Calculated properties

Calculations on AlVO<sub>4</sub> (P3<sub>1</sub>21) with HSE06 yield a calculated VBM–CBM gap of 5.13 eV.

With r2SCAN, we obtain for Mg2Ga2O5 (C2) a calculated VBM–CBM gap of 3.14 eV.

Calculations on AuVCl6 (P-1) with r2SCAN+U+rVV10 yield a calculated VBM–CBM gap of 1.29 eV.

Calculations on LaFe5P3 (P4mm) with r2SCAN yield a calculated VBM–CBM gap of 0.00 eV.